Simulation summary

DD-r2SCAN predicts that Nb on Hf's site in monoclinic HfO2 (space group P21/c) (in its lowest form at each charge) (remark: not checked against measurements) has an acceptor level (0/-) above E$_v$ of 4.91 eV, a pressure dependence of the (0/-1) level above E$_V$, d(E$_T$ − E$_V$)/dP of 28 meV/GPa and a pressure coefficient of the energy separation from the (0/-1) level up to the CBM of -20 meV/GPa.